Computed values

We ran r2SCAN on YCo₂P₂ (I4/mmm) (biaxial ε∥ = -1.6%, (100) plane) (remark: without LO-TO splitting) and found that its highest zone-center phonon is 414 cm⁻¹.